Calculated properties

According to r2SCAN, Se solute atom at an Os lattice site near the I2 SF on (0001) of osmium (space group P6_3/mmc, hexagonal) has a Bader charge of Se at the site nearest the fault plane of -0.18 e, a d_NN(Se), site closest to fault plane of 2.631 angstrom, a Bader charge on Se in the bulk-like region far from the fault of -0.11 e, a nearest-neighbor distance of Se far from the fault of 2.60 angstrom and a V_rel (far from the fault) of 3.3 Å^3.